- Ru2ZrN3 in No. 139: PET-OMat-S (machine-learned potential) lowest optical phonon frequency at Γ (imaginary shown as negative) -371.8 cm-1